Computed values

| crystal | symmetry | case | functional | result |
|---|---|---|---|---|
| trigonal RhSrRbF₆ | P312, #149 | - | r2SCAN | density 4.168 g/cm^3; average nearest-neighbor distance 2.123 Å; unit-cell parameter a 5.967 Å; lattice parameter c 5.039 Å; mean Rb-site bond distance (CN = 6) 2.623 Å |
| MgZn2SSe2 | Cm | - | r2SCAN+D3(BJ)-ATM | enthalpy of formation -1.09 eV per atom |
| ZrAs2O6F2 | P-3m1 | - | HSE06+D3 | lowest zone-center optical phonon frequency (negative if imaginary) -30.68 cm^-1 |
| tetragonal ZnIr₂V | P4/mmm, #123 | -2% biaxial strain in the (001) plane | OFR2 | mean density of states in a window of roughly ±0.2 eV centred on EF 0.781 states/eV per atom; average Fermi velocity 4.894 10⁵ m/s; strain energy per atom 9.340 meV/atom; mean biaxial stress (tension positive) -5.358 GPa |